Computed values

r²SCAN run on Au4NbZn3 (P4/mmm) finished: computed bandgap = 0.00 eV
HSE06 run on ordered Sr0.5Ca2.5P2 (C2/m) finished: computed bandgap = 1.24 eV
r²SCAN run on FeInLa (C2/m) finished: computed bandgap = 0.00 eV
r²SCAN run on CaGeNi (P2_1/c) finished: computed bandgap = 0.00 eV
r2SCAN+U+rVV10 run on Br8MnNa2Pb (P2/m) finished: computed bandgap = 0.00 eV
r²SCAN run on Cr2Ga6Hf3 (Pmmn) finished: computed bandgap = 0.00 eV
HSE06 run on CuF8H2Sr (P-1) finished: computed bandgap = 2.47 eV
r²SCAN run on Sc5Ni2Bi (I4/mcm) finished: computed bandgap = 0.00 eV
HSE06 run on C17H15BrN2O3 (P-1) finished: computed bandgap = 4.57 eV
r²SCAN run on AgAl4PtY2 (Amm2) finished: computed bandgap = 0.00 eV
r²SCAN run on Nb2PtGa (P21/m) finished: computed bandgap = 0.00 eV
HSE06 run on GaTe6Y3 (Cmc2_1) finished: computed bandgap = 1.35 eV
HSE06 run on PbSe3 (P2_1/m) finished: computed bandgap = 0.48 eV
r²SCAN run on Mn8N (P4_2/mnm) finished: computed bandgap = 0.00 eV
HSE06 run on O26S4Te4Y4 (P-1) finished: computed bandgap = 5.13 eV
HSE06 run on Fe4IrTa (F-43m) finished: computed bandgap = 0.00 eV
HSE06 run on AgBa4GaS6 (P2_1/c) finished: computed bandgap = 2.88 eV
GW (G₀W₀@r2SCAN) run on johachidolite (AlB3CaO7) finished: computed bandgap = 8.80 eV
r2SCAN+rVV10 run on CdF2I2Tl2 (I4/mmm) finished: computed bandgap = 1.72 eV
HSE06 run on Cs2I5OPa (I4mm) finished: computed bandgap = 3.36 eV
HSE06 run on double perovskite Ba2ErNbO6 (remark: 4f levels left out) finished: computed bandgap = 4.50 eV
HSE06 run on Br2CaCsI (I4/mcm) finished: computed bandgap = 5.59 eV
HSE06 run on C5H6AgClN4O6 (P-1) finished: computed bandgap = 3.99 eV
HSE06 run on Ca5O14Te3 (Cmce) finished: computed bandgap = 3.70 eV
r²SCAN run on Co4Ga4La3 (I-43m) finished: computed bandgap = 0.00 eV
HSE06 run on Ag2BiF6 (C2/m) finished: computed bandgap = 0.81 eV
HSE06 run on MgTa2N3 (P63/mcm) finished: computed bandgap = 0.16 eV
HSE06 run on CaF4Ge (Amm2) finished: computed bandgap = 5.19 eV
HSE06 run on BiGa (P2_1/m) finished: computed bandgap = 0.00 eV
HSE06 run on B5GdMgO10 (P2_1/c) finished: computed bandgap = 7.79 eV
HSE06 run on Fe2Pt2O7 (Fd-3m) finished: computed bandgap = 2.68 eV
HSE06 run on CeGd3S4 (C2/m) finished: computed bandgap = 0.00 eV